compound  system  method  bulk modulus K [GPa]  experimental value
c-BN  uniaxial [110] strain of -2%  DFT (PBEsol)  408  unstrained BN (cubic, F-43m): bulk modulus 369 GPa